Simulation summary

In the lab, unstrained AlN (P63mc) shows an electronic permittivity of 4.6.
Task: estimate the GGA-PBEsol result for wurtzite AlN (P63mc) (-1.5% uniaxial strain along [11-20]).
Answer: lowest optical phonon at the zone centre (negative if imaginary) 230.6 cm⁻¹ and mean electronic relative permittivity 4.554